Calculated properties

Crystal  Symmetry  Case  Method  Remark  Quadrupolar coupling constant C_Q of ¹¹⁵In [MHz]  Voronoi atomic spin population ρ [electrons]
bixbyite In2O3  Ia-3  Mg on In's site next to Mg on In's site, charge -1, spin 1/2, on the In site with 6 O at a mean 2.18 Å and the In site with 6 O at a mean 2.19 Å, about C1 symmetry, nucleus: In with 6 O at 2.14 to 2.24 Å, 4.69 Å from the atom with the most spin  DD-PBE0 on HSE06 geometries  this charge is never the stable one  -84.5  0.001